Within PBE, Sr2ThP2 (R-3m) is found to have a ρ_calc of 4.68 g/cc, an E_hull (compound itself excluded from the hull) of 15 meV per atom, a cohesion energy of 4.45 eV atom⁻¹ and a D(E_F) of 0.49 per eV per atom. CoFe2 (P4/nmm) was studied in r²SCAN, where its ρ_calc equals 8.29 g/cc, its E_hull (compound itself excluded from the hull) equals 9 meV per atom, its cohesion energy equals 4.84 eV atom⁻¹ and its D(E_F) equals 0.46 per eV per atom. PtCaO3 (Cmcm) was studied in r²SCAN, where its ρ_calc equals 8.23 g/cc, its E_hull (compound itself excluded from the hull) equals -16 meV per atom and its cohesion energy equals 5.05 eV atom⁻¹. RhRuP2O8 (C2/m) was studied in r²SCAN, where its ρ_calc equals 5.06 g/cc, its E_hull (compound itself excluded from the hull) equals 29 meV per atom and its cohesion energy equals 5.16 eV atom⁻¹. Fe2VSi (Fm-3m) was studied in PBE, where its ρ_calc equals 7.09 g/cc, its E_hull (compound itself excluded from the hull) equals -93 meV per atom, its cohesion energy equals 5.43 eV atom⁻¹ and its D(E_F) equals 0.61 per eV per atom. Within r2SCAN+U, NiFeOF3 (P21) is found to have a ρ_calc of 4.67 g/cc and an E_hull (compound itself excluded from the hull) of 27 meV per atom. Within r²SCAN, ZnCu2Zr (Fm-3m) is found to have a ρ_calc of 8.06 g/cc, an E_hull (compound itself excluded from the hull) of -16 meV per atom, a cohesion energy of 3.99 eV atom⁻¹ and a D(E_F) of 0.31 per eV per atom. Within r²SCAN, Au2InAl2 (P63/mmc) is found to have a ρ_calc of 9.45 g/cc, an E_hull (compound itself excluded from the hull) of 13 meV per atom, a cohesion energy of 3.67 eV atom⁻¹ and a D(E_F) of 0.37 per eV per atom. Bi3La4 (I-43d) was studied in r²SCAN, where its ρ_calc equals 8.05 g/cc, its E_hull (compound itself excluded from the hull) equals 23 meV per atom, its cohesion energy equals 4.34 eV atom⁻¹ and its D(E_F) equals 0.59 per eV per atom. AlTlRb2F6 (Fm-3m) was studied in r²SCAN, where its ρ_calc equals 4.90 g/cc, its E_hull (compound itself excluded from the hull) equals 14 meV per atom and its cohesion energy equals 4.42 eV atom⁻¹. FeRuF6 (R-3) was studied in r2SCAN+rVV10, where its ρ_calc equals 4.69 g/cc, its E_hull (compound itself excluded from the hull) equals 16 meV per atom and its cohesion energy equals 4.36 eV atom⁻¹. V2P2O7 (C2/m) was studied in r2SCAN+rVV10, where its ρ_calc equals 3.78 g/cc, its E_hull (compound itself excluded from the hull) equals 77 meV per atom and its cohesion energy equals 5.80 eV atom⁻¹.